DFT results

[GGA-PBEsol] tetragonal Zn4AuPt3 (P4/mmm) (remark: without LO-TO splitting): maximum zone-center phonon frequency (no LO-TO splitting) = 217 cm-1
[PET-OMat-S (machine-learned potential)] trigonal Y3Sb2Te (P-3m1) (remark: without LO-TO splitting): maximum zone-center phonon frequency (no LO-TO splitting) = 172 cm-1
[PET-OMat-S (machine-learned potential)] TiRuFeGe (F-43m) (remark: without LO-TO splitting): maximum zone-center phonon frequency (no LO-TO splitting) = 261 cm-1
[GGA-PBEsol] monoclinic RuMgO4 (P2/c) (remark: without LO-TO splitting): maximum zone-center phonon frequency (no LO-TO splitting) = 794 cm-1
[SevenNet-l3i5 (machine-learned potential)] trigonal Al4CuAg (P3m1) (remark: without LO-TO splitting): maximum zone-center phonon frequency (no LO-TO splitting) = 319 cm-1
[GGA-PBEsol] monoclinic Ti2Zr2N3 (C2/m) (remark: without LO-TO splitting): maximum zone-center phonon frequency (no LO-TO splitting) = 602 cm-1
[GGA-PBEsol] tetragonal Ga2Nb2Hf (P4/mbm) (remark: without LO-TO splitting): maximum zone-center phonon frequency (no LO-TO splitting) = 302 cm-1
[GGA-PBEsol] trigonal VTi3C2Sb2 (P3m1) (remark: without LO-TO splitting): maximum zone-center phonon frequency (no LO-TO splitting) = 642 cm-1
[GGA-PBEsol] Hf2TiMoSi2 (P21/m) (remark: without LO-TO splitting): maximum zone-center phonon frequency (no LO-TO splitting) = 414 cm-1
[GGA-PBEsol] triclinic AuSc3O6 (P-1) (remark: without LO-TO splitting): maximum zone-center phonon frequency (no LO-TO splitting) = 676 cm-1
[GGA-PBEsol] tetragonal Zn2Ni5As (I4/mmm) (remark: without LO-TO splitting): maximum zone-center phonon frequency (no LO-TO splitting) = 268 cm-1
[PET-MAD-S 1.6 (machine-learned potential)] tetragonal In5Pt (I4/mcm) (remark: without LO-TO splitting): maximum zone-center phonon frequency (no LO-TO splitting) = 183 cm-1
[PET-OMat-S (machine-learned potential)] tetragonal MnVZr2Ge2 (P-4m2) (remark: without LO-TO splitting): maximum zone-center phonon frequency (no LO-TO splitting) = 317 cm-1
[MACE-MPA-0 (machine-learned potential)] monoclinic MoW4Ta (P21/m) (remark: without LO-TO splitting): maximum zone-center phonon frequency (no LO-TO splitting) = 242 cm-1
[PET-OMat-S+D3(BJ) (machine-learned potential)] monoclinic GaInS2 (Cm) (remark: doubtful: it relaxed to a cell whose proportions differ from the given one's by over 8%; without LO-TO splitting): maximum zone-center phonon frequency (no LO-TO splitting) = 321 cm-1
[GGA-PBEsol] trigonal Zn2HgS3 (P3m1) (remark: without LO-TO splitting): maximum zone-center phonon frequency (no LO-TO splitting) = 335 cm-1